We ran r²SCAN on ordered Hf₀.₇₅Ti₀.₂₅Fe in P4/mmm, #123 and found that its net spin moment is 0.00 μ_B/atom.
We ran r²SCAN on La₃RhSn₃Ge₂ in P-62m, #189 and found that its mean atoms-in-molecules (AIM) charge on La is 1.41 e, its mean atoms-in-molecules (AIM) charge on Rh is -1.00 e, its mean atoms-in-molecules (AIM) charge on Sn is -0.28 e and its mean atoms-in-molecules (AIM) charge on Ge is -1.19 e.
When CdSb2Se4 in C2/m is calculated with r2SCAN+rVV10, the theoretical lowest direct bandgap is 1.01 eV and the bandgap calculated with spin–orbit coupling (SOC) is 0.68 eV.
We ran r²SCAN on ScHf5Zr2 in Fmm2 and found that its CIE 1976 lightness is 81, its a* is -4, its b* coordinate in CIELAB colour space is 1 and its C* is 4.
When C₁₆H₁₂Cl₂N₂S₃ in C2/c, #15 is calculated with r2SCAN+rVV10, the effective mass of holes in the c direction is 1.1 mₑ and the m_h* (∥ b) is 15 mₑ.
We ran r²SCAN on Sc₅Ru₄Al in P4/mmm, #123 and found that its real part of the relative permittivity at 633 nm is 6.4 and its imaginary part of the dielectric function at 633 nm is 13.
When La₃Ni₂Si₄ in C2/m, #12 is calculated with r²SCAN, the V_zz(Ni) is 1.97 ×10²¹ V/m², the EFG asymmetry parameter η at the Ni site is 0.84, the magnitude of the Ni quadrupole coupling constant is 7.73 MHz and the highest-frequency Ni NQR line is 4.30 MHz.
We ran r²SCAN on LaMg2H7 in P41212 and found that its n-type DOS effective mass is 4.5 mₑ, its effective density of states at the conduction band edge at 300 K is 2.4e+20 cm⁻³, its energy separation to the next conduction band is 0.00 eV, its effective mass of a hole (m*_h) is 1.3 mₑ, its hole density-of-states effective mass is 2.3 mₑ and its effective density of states in the valence band at 300 K is 8.7e+19 cm⁻³.
When Fe2NiPd6 in Fmmm is calculated with r²SCAN, the Fe 3d partial density of states at the Fermi level per eV per Fe atom is 0.38, the Ni 3d partial density of states at the Fermi level per eV per Ni atom is 0.85 and the Pd 4d partial density of states at the Fermi level per eV per Pd atom is 0.32.
We ran r²SCAN on Hf4Fe2Al5 in P2/m and found that its nearest-neighbour Fe–Fe distance is 2.52 angstrom, its closest Hf–Fe contact distance is 2.55 angstrom, its closest Fe–Al contact distance is 2.60 angstrom and its nearest-neighbour Al–Al distance is 2.71 angstrom.
When CeEuN2 in R-3m is calculated with r²SCAN, the intraband plasma frequency is 0.86 eV, the v_F,rms is 0.84 ×10⁵ m/s, the ρ·λ is 73.4 ×10⁻¹⁶ Ω m², the smallest intraband plasma frequency is 0.67 eV, the maximum plasma energy ħω_p is 0.93 eV and the product of bulk resistivity and mean free path (ρ_0λ) along the optimal axis is 60.6 ×10⁻¹⁶ Ω m².
When Sc₃Au₂Zn in P4/mmm, #123 is calculated with r²SCAN, the V/N is 19.1 Å³/atom.
We ran r²SCAN on LiTa₃B₈ in P6/mmm, #191 and found that its V_zz(Li) is 0.00 ×10²¹ V/m².
When Fe₃NiPt₁₂ in P4/mmm, #123 is calculated with r²SCAN, the ρλ product along the least favorable axis is 12.9 ×10⁻¹⁶ Ω m² and the transport spin polarisation is 35 %.
When LiPaZrSe₄ in Imma, #74 is calculated with r2SCAN+rVV10, the Pa 6d partial density of states at the Fermi level per eV per Pa atom is 0.30, the Pa 5f partial density of states at the Fermi level per eV per Pa atom is 1.32, the Zr 4d partial density of states at the Fermi level per eV per Zr atom is 1.04 and the Se 4p partial density of states at the Fermi level per eV per Se atom is 0.056.
We ran r2SCAN+rVV10 on C₁₂H₂F₈N₂ in P2₁/c, #14 and found that its electron effective mass along a direction 10° from [10−1] is 1.0 mₑ, its m_e*[010] is 2.0 mₑ and its electron effective mass along a direction 23° from [101] is 3.1 mₑ.
We ran r²SCAN on Mn₃Ni₁₂Ge in P4/mmm, #123 and found that its V/N is 11.2 Å³/atom.
When MgV₄O₄(PO₄)₄ in P-1, #2 is calculated with r2SCAN+U, the n-type DOS effective mass is 4.5 mₑ, the effective density of states at the conduction band edge at 300 K is 2.4e+20 cm⁻³, the spacing of the two lowest conduction bands in the spin channel of the CBM is 0.10 eV, the separation between the spin-up and spin-down conduction band minima is 0.37 eV, the effective mass of a hole (m*_h) is 2.9 mₑ and the hole density-of-states effective mass is 2.4 mₑ.
When Zr2Ir2Sn in P4/mbm is calculated with r²SCAN, the imaginary part of the interband dielectric function at 0.5 eV is 60, the imaginary part of the interband dielectric function at 0.75 eV is 72, the imaginary part of the interband dielectric function at 1 eV is 57, the imaginary part of the interband dielectric function at 1.25 eV is 45, the imaginary part of the interband dielectric function at 1.5 eV is 29 and the imaginary part of the interband dielectric function at 2 eV is 20.
When antimony-121 Mössbauer spectra of La₆Sb₃AsP₂ in C2/m, #12 is calculated with r2SCAN+rVV10, the ⟨δ⟩ relative to InSb is 0.98 mm/s.
When KH₂PO₄ in P2₁/c, #14 is calculated with r²SCAN, the hydrostatic pressure coefficient of the energy gap is 165 meV/GPa, the theoretical ∂E_g/∂(ln V) is -4.19 eV, the theoretical hydrostatic deformation potential of the lowest direct gap (dE/d ln V) is -4.08 eV and the bulk modulus is 25.4 GPa. As measured, KH2PO4 (tetragonal, I-42d) has a bulk modulus of 26.7 GPa (single crystal, 293 K, Reuss value from single-crystal elastic constants).
We ran r²SCAN on Cu2IrGa in P4/mmm and found that its V/N is 12.8 Å³/atom.
When CaLa₂N in P-3m1, #164 is calculated with r2SCAN+rVV10, the density of states at the Fermi level is 0.42 per eV per atom.
When NaVI₄ in P-1, #2 is calculated with r2SCAN+U+rVV10 shifted to the HSE06 gap, the zero-frequency electronic refractive index is 2.29, the ε_inf is 5.24, the 589 nm refractive index is 2.16, the birefringence in the long-wavelength limit is 0.263, the birefringence Δn at 589 nm is 0.370 and the photon energy hν at the 1 per micron onset of direct absorption is 1.63 eV.